First-principles data

hcp-Ru STGB (10$\bar{1}$1)[1$\bar{2}$10] with Ga solute, one solute atom per 0.66 nm²
functional: r²SCAN
remark: not checked against measurements
solute energy at the most stable free-surface site on either side of the fracture, relative to substitutional solution in bulk Ru (negative = segregates): -1.63 eV